Compound	Space group	Method	Volume [Å³/atom]
SnSi3	Imm2	PBEsol	23.2
Cs5H4F	R-3m	PBEsol	29.5